Calculated properties

| Compound | Space group | System | Functional | Remark | Result |
|---|---|---|---|---|---|
| atomic Al adsorbed on Al/Co-terminated CoAl(110) precovered with 5.5 P per nm² | - | 0.91 nm² cell | rev-vdW-DF2 | - | nearest surface P distance from adsorbate Al 2.44 Å; shortest Al(adsorbate)–Al(surface) bond length 2.69 Å; nearest surface Co distance from adsorbate Al 2.91 Å |
| CoYGe$_{2}$ | Cmcm, orthorhombic | (010) top surface, current in that plane and perpendicular to [001], single crystal with fully diffuse surfaces | r²SCAN + a Boltzmann size-effect model | not checked against measurements; its bulk resistivity comes from a calculation that missed its lab check | resistivity of a 5 nm wide square wire at 295 K 39.0 uOhm cm; resistivity of a 10 nm wide square wire at 295 K 27.5 uOhm cm; resistivity of a 20 nm wide square wire at 295 K 22.0 uOhm cm |
| w-AlN:Y with Y at 8.33% of cation sites | - | (0001) film at -1% biaxial strain, one quasi-random Al44Y4N48 cell, uniform polarization reversal through the layered hexagonal structure | DFT (LDA) | - | switched charge density along c divided by two (P$_{s}$) 133.1 μC cm⁻² |
| monoclinic ZrO$_{2}$ | - | N at an interstitial site, net spin 1 μB at charge +4 and 0 μB at charge +3, in a metastable form at charge +4 | DD-r²SCAN | one charge is never the lowest (negative U); the host also self-traps holes; from an extrapolated curve; such barriers missed their lab check, and real ones can be far lower | classical hole capture barrier at charge +3 from the configuration coordinate diagram 0.14 eV; Marcus barrier for hole capture in charge state +3 0.14 eV |
| O_i near the a-Al$_{2}$O$_{3}$/a-SiO$_{2}$ interface | - | 0.5 Å into the amorphous Al2O3 from interface 2, bonded to 1 O + 1 Si at charge +1, bonded to 1 Al + 1 Si at charge -2 | DFT (r2SCAN) | one site in one model; the defect moves or rebonds away from this site; not converged with the cell's size; the same calculation in HSE06 missed its lab check | defect effective U parameter centered on charge state 0 0.61 eV |
| homogeneous gas-phase protolytic reaction between Co(CH$_{2}$CHCH$_{2}$)(CO)$_{3}$ and H$_{2}$O$_{2}$ producing Co(OOH)(CO)$_{3}$ and CH$_{3}$CHCH$_{2}$ | - | - | transition-state theory with Eckart tunneling on PW6B95-D3(BJ)//ωB97X-D3(BJ) | the same calculation in ωB97M-V missed its lab check on rates; needs a change of spin, so may be far slower; another path, which needs no crossing of spins, may set the rate | base-10 logarithm of the bimolecular rate constant in cm³ molecule⁻¹ s⁻¹ for the triplet path at 100 °C in the high-pressure limit -25.0; base-10 logarithm of the bimolecular rate constant in cm³ molecule⁻¹ s⁻¹ for the triplet path at 200 °C in the high-pressure limit -22.4; base-10 logarithm of the bimolecular rate constant in cm³ molecule⁻¹ s⁻¹ for the triplet path at 300 °C in the high-pressure limit -20.6; base-10 logarithm of the bimolecular rate constant in cm³ molecule⁻¹ s⁻¹ for the triplet path at 400 °C in the high-pressure limit -19.3 |
| ZnMgSe$_{2}$ | P$\bar{4}$m2, tetragonal | Pb replacing Mg, an ordered alloy | r²SCAN+rVV10 | - | distance between Pb and its nearest neighbor Se in the 0 charge state 2.88 Å; displacement of Pb from the lattice site in charge state 0 0.03 Å |
| gaseous WF4Cl | - | name: chlorotetrafluorotungsten | G0W0@ωB97X-D3(BJ)//ωB97X-D3(BJ) | not checked against measurements | binding energy of occupied level 13, counted from the highest, with levels of like energy grouped 16.8 eV; binding energy of occupied level 14, counted from the highest, with levels of like energy grouped 17.0 eV; binding energy of occupied level 15, counted from the highest, with levels of like energy grouped 17.3 eV; binding energy of occupied level 16, counted from the highest, with levels of like energy grouped 17.5 eV; binding energy of occupied level 17, counted from the highest, with levels of like energy grouped 17.9 eV; binding energy of occupied level 18, counted from the highest, with levels of like energy grouped 18.0 eV |
| Ge-substituted 2H-WSe$_{2}$ (P63/mmc, 2.08% of Se replaced, N_Ge = 6.7×10²⁰ cm⁻³) | - | bulk layered crystal, periodic array of neutral dopants, at the undoped r2SCAN+rVV10 lattice, no spin-orbit coupling | r²SCAN on r²SCAN+rVV10 geometries | not checked against measurements; one dopant per cell can't show mixed charge states | number of mobile carriers per dopant in the bands of the host 0.00 |
| initially bare Cu(111), after adding 9.1 Cl per nm² | - | one impact of a neutral 15 eV Ar atom, incident along the normal, aimed at a point 0.1 Å from the highest Cu atom, on a line that passes 1.83 Å from Cl 1.6 Å above the top and 1.97 Å from Cl 1.6 Å above the top, slab at 0 K | r²SCAN molecular dynamics | not checked against measurements; one trajectory, not a mean | kinetic energy of the reflected argon atom 0.53 eV; Ar energy retention on reflection 3.6 %; exit angle of the scattered Ar from the surface normal 2 °; angle between the incoming and outgoing velocity vectors of the reflected argon 178 ° |
| non-crystalline TiSi$_{2}$O$_{6}$ | - | reaction Ti-O + NH3 → Ti-NH2 + H-O of one molecule with one Ti-O bond, at one 1.93 Å bond picked as typical, with the attacked Ti bonded to 5 O, and the leaving O to 3 Ti at angles of 92° and 128° to the bond | transition-state theory on r²SCAN+rVV10 | not checked against measurements; a learned potential made the glass; other bonds change too; may be several orders of magnitude too high; the search is unsure in glasses with a metal; no tunnelling or back reaction | base-10 logarithm of the per-bond reaction rate in s⁻¹ under equilibrium with the gas phase (p = 1 bar, T = 25 °C) -23.1 |
| ZrAl$_{3}$ | Pm$\bar{3}$m, cubic | N–vacancy complex (N$_{\mathrm{i}}$–Va$_{\mathrm{Zr}}$) | RPBE | not checked against measurements | formation energy relative to the most stable N site in the extreme Al-rich limit, where a native defect has zero formation energy 0.00 eV; formation energy relative to the most stable N site in the extreme Zr-rich limit, where a native defect has zero formation energy 0.95 eV; ΔE$_{f}$ relative to the most stable N site (midpoint chemical potentials) 0.22 eV |
| Al$_{2}$Au | Fm$\bar{3}$m, cubic | vacancy-assisted K migration, on Al's site, paired with a vacancy of Al | PBEsol on r²SCAN geometries | not checked against measurements; activation energies built on it missed their lab check | activation energy for migration in three dimensions 1.16 eV |
| Si0.5Ge0.5(100)-(2×1), with one H on each dimer atom, then modified (added O: 6.5 per nm²) | - | recoil ejection of SiH from the surface, kick along the outward normal to the group SiH as a whole, which has 3 Si-O bonds to the surface and whose Si lies 1.21 Å below the highest atom, 1.22 nm² cell at 0 K | r²SCAN molecular dynamics | not checked against measurements | threshold kick energy for the Si to escape as SiHO 18.9 eV |
| InGaZnO4 | P2/m | Li on Zn's site next to Sn on Ga's site, Ga and Zn ordered in rows, charge +1, spin 1/2, about C1 symmetry, nucleus: Ga with 5 O at 1.85 to 2.12 Å, 1.97 Å from the atom with the most spin | DD-PBE0 on HSE06 geometries | - | nuclear quadrupole coupling constant (NQCC) of gallium-69 22.8 MHz; N↑ − N↓ in the atom's Voronoi cell -0.010 electrons |
| reaction Al(N(CH3)2)3* → Al(N(CH3)2)2* + N(CH3)2* on Al/Ni-terminated NiAl(110) precovered with 1.2 iPr-dad per nm² | - | 1.64 nm² cell, iPr-dad: 1,4-diisopropyl-1,4-diazabutadiene | harmonic transition-state theory on r²SCAN+rVV10//rev-vdW-DF2 | the same calculation in rev-vdW-DF2 missed its lab check on clean surfaces' barriers; any barrier to entering the layer is left out; may be too fast, as any rise to the separated fragments isn't counted | log10 of the reactive sticking coefficient at 300 °C, neglecting site blocking by the layer 0.0 |
| β-Si3N4(0001) with 6.0 NH2 and 6.0 NH per nm² | - | etch step (*N)2(*NH)Si(NH2) + HF(g) + H2O(g) → (*N)2SiF(NH2)···*NH2 + H2O(g) (HF adding across the Si-N back bond (to *NH), with H2O as the proton's relay), 1.50 nm² cell | transition-state theory on RPBE//r²SCAN+rVV10 | r2SCAN+rVV10 missed its lab check on barriers; a lower path may exist; the products lie above the transition state | base-10 logarithm of the forward rate constant in s⁻¹ at 25 °C, with the adsorbed state as the initial state -14.2; base-10 logarithm of the forward rate constant in s⁻¹ at 250 °C, with the adsorbed state as the initial state -2.9; base-10 logarithm of the forward rate constant in s⁻¹ at 600 °C, with the adsorbed state as the initial state 3.1 |
| amorphous indium gallium zinc oxide with an atomic ratio of In:Ga:Zn = 1:1:2 | - | nearest metal to an H on metal at an O vacancy holding one H (charge -1; with two electrons trapped on metals) | LAK on r²SCAN geometries | such values missed their lab check; a learned potential made the glass; some sites may ionize in a larger cell; some sites include a lasting rearrangement of the glass; most sites are probably less stable than at charge +1 | site-averaged magnitude of the ⁶⁷Zn NMR quadrupolar coupling C_Q (18 such Zn sites) 20.9 MHz; lower end of the range of ⁶⁷Zn C_Q magnitudes across 18 sites occupied by zinc 11.0 MHz; greatest magnitude of C_Q = e²qQ/h for ⁶⁷Zn among 18 sites where the species is Zn 37.9 MHz; standard deviation (1σ) of the magnitude of the ⁶⁷Zn quadrupolar coupling constant C_Q over 18 Zn sites 5.7 MHz |
| Si-substituted 2H-WSe$_{2}$ (P63/mmc, 2.08% of Se replaced, N_Si = 6.7×10²⁰ cm⁻³) | - | bulk layered crystal, periodic array of neutral dopants, at the undoped r2SCAN+rVV10 lattice, no spin-orbit coupling | r²SCAN on r²SCAN+rVV10 geometries | not checked against measurements | E$_{C}$ at 0.25 of K→H minus E$_{CBM}$ (undoped host) 0.255 eV; doping-induced change in the separation from the CB minimum of the conduction valley at 0.25 of the way from K to H -0.024 eV; K valley depth below the valence band maximum (undoped host) 0.225 eV; change upon doping in how far the K valence valley lies below the VBM -0.129 eV |
| F-decorated V_N near the interface between Si$_{3}$N$_{4}$ and the polar Al$_{0.25}$Ga$_{0.75}$N surfaces | - | 3.9 Å into the Al0.25Ga0.75N from interface 1, the metal face, (0001), of Al0.25Ga0.75N against Si3N4 | HISS | one site in one model; shallow levels aren't counted | charge state with minimum formation energy at the Al$_{0.25}$Ga$_{0.75}$N VBM 2 e; thermodynamically stable charge state at E$_{F}$ = E$_{CBM}$ in Al$_{0.25}$Ga$_{0.75}$N 0.00 e |
| N vacancy near the interface of SiO2 on Si3N4 (model 2) | - | 2.2 Å into the amorphous Si3N4 from interface 2, at a site bonded to 3 Si | TASK | one site in one model; the same calculation in HSE06 missed its lab check | defect effective U parameter centered on charge state 0 -0.38 eV; defect effective U parameter centered on charge state -1 2.11 eV |
| homogeneous gas-phase protolytic reaction between In(CH$_{3}$)I$_{2}$ and HI producing InI$_{3}$ and CH$_{4}$ | - | - | PW6B95-D3(BJ)//ωB97X-D3(BJ) | the same calculation in ωB97M-V missed its lab check on activation energies | singlet TS enthalpy relative to isolated reactants (T = 298 K) 45.8 kJ mol⁻¹ |
| W(CH$_{3}$)(CH)* fragmentation step giving W(CH)* + CH$_{3}$* on an W(110) slab | - | - | optB88-vdW//rev-vdW-DF2 | the same calculation in rev-vdW-DF2 missed its lab check | forward barrier E$_{a}$,fwd, referenced to the adsorbed reactant 0.59 eV |
| Co | P6$_{3}$/mmc, hexagonal | substrate-free layer, 1.19 nm thick, parallel to the (0001) plane, 6 atomic layers, with 9.6 N atoms/nm² adsorbed in an ordered layer on the top face | DFT-PBEsol | - | z(N) − z(highest film atom) 0.97 Å; closest contact distance from adsorbed nitrogen to any cobalt atom 1.73 Å |
| GaP | - | Nb replacing Ga, net spin 2 μB at charge 0 and 1 μB at charge -1 | HISS | the spin is unsure; such values missed their lab check | luminescence band width at 0 K for capture of a hole by the defect with charge -1 0.12 eV |
| gas-phase ligand exchange via proton transfer ScCl$_{3}$ + CH$_{3}$C(O)OH → Sc(CH$_{3}$C(O)O)Cl$_{2}$ + HCl | - | - | ωB97M-V//ωB97X-D3(BJ) | - | ratio of the Eckart tunneling-corrected to the uncorrected rate constant for the highest TS at 100 °C 1; ratio of the Eckart tunneling-corrected to the uncorrected rate constant for the highest TS at 200 °C 1; ratio of the Eckart tunneling-corrected to the uncorrected rate constant for the highest TS at 300 °C 1; ratio of the Eckart tunneling-corrected to the uncorrected rate constant for the highest TS at 400 °C 1 |
| AlN | - | K replacing Al, charge -1, spin 1/2, about Cs symmetry, nucleus: Al with 4 N at 1.88 to 1.91 Å, 3.19 Å from the atom with the most spin | PBEsol on HSE06 geometries | - | ²⁷Al C$_{Q}$ 2.44 MHz; N↑ − N↓ in the atom's Voronoi cell 0.000 electrons |
| clean Si(001)-(2×1) surface | - | band of the Ge-C stretch of CH3 bonded to Ge (mixed with the twist of GeH2 bonded to C and Si; 2 modes per cell) at the reacting site after the step GeH3CH3(g) → GeH2CH3* + H* (at the two atoms of one dimer (bare Si and bare Si)), 2.4 nm² cell | DFT-PBEsol | the product may have lower forms | intensity-weighted band center in the harmonic approximation 573 1/cm |
| GaF$_{3}$(01$\bar{1}$2) slab at its fivefold-coordinated site | - | reaction Ga(tfac)* + F* + Htfac(g) → Ga(tfac)2* + HF(g) (tfac = trifluoroacetylacetonate) at a top Ga atom (originally bonded to 5 F), 2.01 nm² cell | ωB97M-V//r²SCAN+rVV10 | not checked against measurements; a state may be metastable | ΔE$_{uptake}$ of the ligand 0.41 eV |
| decomposition of adsorbed Hf(NH$_{2}$)F to adsorbed HfF and adsorbed NH$_{2}$ on Hf/N-terminated HfN(100) | - | - | optB88-vdW//rev-vdW-DF2 | the same calculation in rev-vdW-DF2 missed its lab check | forward barrier E$_{a}$,fwd, referenced to the adsorbed reactant 1.49 eV |
| LaF$_{3}$ surface with (0001) orientation | - | top La atom (originally bonded to 9 F) carrying 2 CH3CN, 1.33 nm² cell | r²SCAN+rVV10 | a state may be metastable | Bader charge of the La atom 2.39 e; overall QTAIM (Bader) charge of the ligands 0.07 e; outward movement of the La atom 0.04 Å; minimum bond length of the La atom to the surface 2.38 Å; remaining surface coordination of the La atom, ligands excluded 8 |
| (010)-oriented freestanding β-Ga$_{2}$O$_{3}$ (C2/m) film 10 cation layers thick | - | indexed on a 12.2 × 3.0 × 5.8 Å cell, at -2% biaxial strain, bare | r²SCAN+rVV10 | not checked against measurements | surface energy (mean of both faces, relative to the equally strained crystal) 1.78 J/m2; energy relative to the bulk β (C2/m) phase without strain 392.3 meV per cation |